Simulation summary

Formula  Space group  System  Functional  Remark  Result
reaction Ti(CH3CH(CH3)O)(NH)* → Ti(CH3CH(CH3)O)* + NH* on N/Ti-terminated TiN(100)  -  -  rev-vdW-DF2  -  Ti-N distance in the transition state (breaking bond) 4.20 Å; magnitude of the transition state's imaginary frequency (rigid slab) 56 cm-1; net Bader charge on the adsorbate in the transition state -0.30 e; zero-point correction to the forward barrier -0.02 eV
a-In–Ga–Zn–O with cation ratio In:Ga:Zn = 2:1:1  -  O atom (bonded to 2 In, 1 Ga and 1 Zn; 3.95 Å from the defect) at an O vacancy holding two H (charge 0; as two H on metals; the missing O was bonded to 4 In; nearest metals In at 1.9 Å, In at 2.4 Å, In at 2.6 Å, In at 3.5 Å and In at 3.6 Å)  LAK on r2SCAN geometries  such values missed their lab check; a learned potential made the glass; includes a lasting rearrangement of the glass  quadrupole coupling C_Q of ¹⁷O 1.06 MHz
native oxide of tungsten, modeled as amorphous WO3 with 4.1 OH per nm²  -  reaction [C2H3O2]* + Hf(NMe2)4 → NMe2* + [C2H3O2]Hf(NMe2)3 (Hf(NMe2)4 = tetrakis(dimethylamido)hafnium) at a full inhibitor layer of acetic acid (bound by AcOH + OH* → C2H3O2* + H2O; 3.4 per nm²), 1.46 nm² cell  rev-vdW-DF2//r2SCAN+rVV10  not checked against measurements; may be too low, as electrons probably enter the slab's coarsely sampled conduction band; one patch of a glass that a learned potential made  reaction energy (from the separated reactants to the adsorbed products) -1.89 eV; reaction energy (from the separated reactants to the separated products) -0.88 eV
orthorhombic HfO2(100) slab supported on non-crystalline Al2O3  -  O atom (bonded to 3 Al at 1.77 to 1.78 Å; 3.8 Å into the amorphous Al2O3 from the interface) in a stack  r2SCAN ΔSCF on HSE06 geometries  atoms' shifts narrowly missed their lab check; one small model of the interface; the band offset between the layers probably has the wrong sign  core-level O 1s binding-energy shift (relative to the mean line inside the orthorhombic HfO2) 1.36 eV
adsorbed rhodium cluster of 3 atoms on clean ZrN(100)  -  unreacted with the surface  PBEsol  the same calculation in r2SCAN+rVV10 missed its lab check  energy of the heaped or upright form less the flat-lying form 0.89 eV
loss of one H atom from adsorbed CH3CH2CHC to the Al/Ir-terminated IrAl(110) surface, leaving CH3CHCHC* and H*  -  -  r2SCAN+rVV10//rev-vdW-DF2  the same calculation in rev-vdW-DF2 missed its lab check  activation barrier from the adsorbed reactant 0.60 eV
yttrium-doped wurtzite GaN (16.7% of cation sites)  -  (0001) film at 0% biaxial strain, one quasi-random Ga40Y8N48 cell, uniform polarization reversal through the layered hexagonal structure  r2SCAN+rVV10  not checked against measurements  switching barrier 446.7 meV per formula unit; energy of the reversed state relative to the start, with the dopants left in place 3.0 meV per formula unit
SiH3OC(CH3)(CHC(CH3)(O)) adsorbed on Si-terminated MnP-type RhSi(011) (axes b < a < c)  -  -  detailed balance with unit sticking on r2SCAN+rVV10//rev-vdW-DF2  the same calculation in rev-vdW-DF2 missed its lab check on binding energies; a lower, chelated state may have been missed  log10 of the desorption rate constant in s⁻¹ (200 °C) -3.2; log10 of the desorption rate constant in s⁻¹ (300 °C) 0.7; log10 of the desorption rate constant in s⁻¹ (400 °C) 3.4
Rh5Ca2B4  Fmmm, No. 69  r2SCAN structure, axes a < b < c  LAK + Boltzmann transport with a constant mean free path  not checked against measurements  transverse orbital magnetoresistance Δρ/ρ (averaged over three axes, with field times mean free path at 100 T nm) 1.5 %; transverse orbital magnetoresistance Δρ/ρ (averaged over three axes, with field times mean free path at 1000 T nm) 38 %; longitudinal orbital magnetoresistance Δρ/ρ (averaged over three axes, with field times mean free path at 100 T nm) 0.85 %; longitudinal orbital magnetoresistance Δρ/ρ (averaged over three axes, with field times mean free path at 1000 T nm) 19 %
Mo(CO)3 adsorbed on Mo(110) precovered with 11.4 O per nm²  -  1.75 nm² cell  r2SCAN+rVV10//rev-vdW-DF2  the same calculation in rev-vdW-DF2 missed its lab check on clean surfaces; the layer rearranges into a higher form than its reference, and a lower one may exist; the layer has a lower arrangement that the search missed; the clean surface's cell may differ in width  change in adsorption energy from the clean surface (positive if weaker) 3.10 eV
bare Ru(0001) versus methylated amorphous SiO2 (a model of SiOCH), with 2.8 Si-CH3 and 1.4 OH per nm²  -  initial uptake of RuO4 after the inhibitor 1,3-dimethylimidazol-2-ylidene (100 Pa; a full layer wherever it stays), precursor at 10 Pa  transition-state theory on r2SCAN+rVV10 (no better than guessing on published processes)  this method missed its lab check on sticking probabilities; first steps on ideal surfaces, not a film's selectivity; one patch of a glass that a learned potential made; the slab may have a lower form; this approach missed its lab check on selectivity; uptake on Ru(0001) may be too high; uptake on SiOCH may be too low  log10 of the uptake rate on Ru(0001) over that on SiOCH (150 °C) 13.2; log10 of the uptake rate on Ru(0001) over that on SiOCH (250 °C) 11.5; log10 of the uptake rate on Ru(0001) over that on SiOCH (350 °C) 10.2
gaseous TaOI2  -  name: diiodooxotantalum  PBE0-D3(BJ)//ωB97X-D3(BJ)  not checked against measurements; a ground state's spin is unsure  adiabatic electron affinity 2.03 eV
vapor-phase conversion of SiHCl3 and Al(C2H5)3 into SiHCl2CH2CH3 and Al(C2H5)2Cl by exchange of ligands  -  -  ωB97X-D3(BJ)  -  Si-C distance (new bond in the first product) 1.85 Å; Si-C Mayer bond order (new bond in the first product) 1.10; Hirshfeld charge on the Si in the first product 0.36 e; Al-Cl distance (new bond in the second product) 2.11 Å; Al-Cl Mayer bond order (new bond in the second product) 1.14; Hirshfeld charge on the Al in the second product 0.56 e
Tc–Bi pair (neutral atoms, isolated)  -  lowest electronic state found, head-on collision, by centre-of-mass energy  scalar-relativistic LDA  not checked against measurements; lacks spin-orbit coupling, which matters here  distance of closest approach (at 1 eV) 1.952 Å; distance of closest approach (at 3 eV) 1.889 Å; distance of closest approach (at 10 eV) 1.746 Å; distance of closest approach (at 30 eV) 1.541 Å; distance of closest approach (at 100 eV) 1.261 Å
the gas-phase reaction Al(CH3CH(CH3)O)(CH3)2 + Si(O)(OSiH3)3 → Al(CH3CH(CH2)O)(CH3)2 + Si(OH)(OSiH3)3  -  second reactant: a molecular model of a non-bridging oxygen, which is an Si-O radical; surface modeled: silica  r2SCAN-D4//ωB97X-D3(BJ)  not checked against measurements; the saddle lies below the separated products  activation enthalpy at 298 K (from separated reactants, doublet path) -160.1 kJ/mol
boron-doped wurtzite Al0.67Sc0.33N (8.33% of cation sites)  -  (0001) film at -3% biaxial strain, one quasi-random Al28Sc16B4N48 cell  HSE06 on r2SCAN+rVV10 geometries  this method missed its lab check  theoretical band gap (counting any defect levels) 3.87 eV
B3 AlSb  -  Ru_{Al}, with the pure elements as reservoirs  rev-vdW-DF2 with HSE06 band edges  not checked against measurements  formation energy with Fermi level in mid gap 2.66 eV; most stable charge with Fermi level in mid gap 0.00 e
P–Pd pair (neutral atoms, isolated)  -  lowest electronic state found, relative to the separate atoms  scalar-relativistic ωB97M-V  not checked against measurements  interaction energy (1.2 Å apart) 36.66 eV; interaction energy (1.3 Å apart) 22.03 eV; interaction energy (1.4 Å apart) 12.84 eV; interaction energy (1.5 Å apart) 6.989 eV; interaction energy (1.6 Å apart) 3.257 eV; interaction energy (1.8 Å apart) -0.508 eV
H-passivated Si(100)-2×1 with each dimer atom bonded to one H  -  reaction Si-H* + aniline → Si-NHPh* + H2, 1.18 nm² cell  HSE06-D3(BJ)//r2SCAN+rVV10  r2SCAN+rVV10 missed its lab check on barriers; a lower path may exist  activation barrier (from the adsorbed state) 1.65 eV; transition-state energy (relative to the separated reactants) 1.17 eV
layered hexagonal (held flat) Al0.67Sc0.33N with La on 8.33% of the cation sites  -  stress-free, one quasi-random Al28Sc16La4N48 cell  r2SCAN+rVV10  -  effective coordination number of Al 4.3; mean bond length of Al 1.977 Å; effective coordination number of Sc 4.7; mean bond length of Sc 2.128 Å; effective coordination number of La 4.8; mean bond length of La 2.355 Å
AlN  P6_3mc, No. 186  ordered alloy with Y substituting for 1 of 8 Al atoms, wurtzite structure, neutral Al7YN8 cell of symmetry P3m1, in tension along [0001], other stresses relaxed  HSE06 on r2SCAN geometries  on a coarse k-mesh that may miss the band edges  band gap (from the highest filled to the lowest empty level, so zero if the guest adds carriers, at r2SCAN's highest stress) 3.32 eV
POF3 adsorbed on Ir(111)  -  -  detailed balance with unit sticking on r2SCAN+rVV10//rev-vdW-DF2  the same calculation in rev-vdW-DF2 missed its lab check on binding energies  log10 of the desorption rate constant in s⁻¹ (200 °C) 10.7; log10 of the desorption rate constant in s⁻¹ (300 °C) 11.8; log10 of the desorption rate constant in s⁻¹ (400 °C) 12.5
reaction Rh(EtCp)(cod)(g) + 81/4 O2(g) → Rh(s) + 15 CO2(g) + 21/2 H2O(g)  -  cod: 1,5-cyclooctadiene  CCSD(T) with measured sublimation enthalpies  -  reaction enthalpy at 298 K -89.61 eV
Si (Fd-3m) with Ge on 0.781% of the Si sites (3.9×10²⁰ cm⁻³)  -  periodic array of neutral dopants, at the undoped r2SCAN lattice, no spin-orbit coupling  LAK on r2SCAN geometries  not checked against measurements  dopant scattering potential for electrons (rms matrix element times cell volume, between states 0.58 Å⁻¹ apart and 0.04 eV from the band edge) 12 eV Å³
P–Co pair (neutral atoms, isolated)  -  lowest electronic state found, spin-unrestricted  scalar-relativistic PBE0  unlike r2SCAN's  net number of unpaired spins (1.5 Å apart) 4; net number of unpaired spins (1.8 Å apart) 2
beta-Si3N4  -  Sb_{Si}, with the pure elements as reservoirs  r2SCAN with HSE06 band edges  not converged with the cell's size; not checked against measurements  formation energy with Fermi level in mid gap 6.79 eV; most stable charge with Fermi level in mid gap -1 e
cubic SrTiO3  Pm-3m  Co on Ti's site  r2SCAN with HSE06 band edges  a charge may not be stable; this method missed its lab check  lowest stable charge -3 e
gaseous MgCp(SH)  -  name: (cyclopentadienyl)(sulfanyl)magnesium  PBE0-D3(BJ)//ωB97X-D3(BJ)  not checked against measurements  vertical ionization energy 8.54 eV; adiabatic ionization energy 8.47 eV; adiabatic electron affinity 0.35 eV; anion vertical detachment energy 1.04 eV
Mg3Cd  P63/mmc  r2SCAN structure  LAK  -  product ρλ of resistivity and mean free path (constant mean free path, along a) 14.0 ×10⁻¹⁶ Ω m²; product ρλ of resistivity and mean free path (constant mean free path, along c) 15.5 ×10⁻¹⁶ Ω m²; product ρλ of resistivity and mean free path (constant mean free path, from the conductivity's mean over directions) 14.5 ×10⁻¹⁶ Ω m²
CaF2  Fm-3m, No. 225  W_{i}, with the pure elements as reservoirs  HSE06  a lower state may be missing; the guest may have taken a host atom's site; an unsure finite-size correction; a hybrid suits this metal reservoir poorly; not checked against measurements  formation energy with Fermi level at valence band top (charge +5) -13.10 eV
rock-salt TaC  Fm-3m, No. 225  N_{C}  r²SCAN  not checked against measurements  isotropic principal value of the elastic dipole (positive if it expands the crystal) -1.0 eV
a-In–Ga–Zn–O with cation ratio In:Ga:Zn = 1:1:2  -  O atom (bonded to 1 In, 2 Ga and 1 Zn at 1.85 to 2.33 Å), defect-free, quenched sample 3  LAK on r2SCAN geometries  such values missed their lab check; a learned potential made the glass  quadrupole coupling C_Q of ¹⁷O 3.17 MHz